First-principles data

| Compound | Symmetry | Case | Functional | Calculated bandgap [eV] |
|---|---|---|---|---|
| Rb2CaCl2I2 | I4/mmm | at 4.5 GPa | B3LYP | 5.66 |
| tetragonal Fr2NaGaCl5F | #107 | - | DD-r²SCANH | 6.41 |